Computed values

[r²SCAN+rVV10] Ag2Cs3GaS4 [P21/c], temperature: 300: c-axis lattice thermal conductivity at 300 K from the Boltzmann transport equation with r2SCAN = 0.26 W/m·K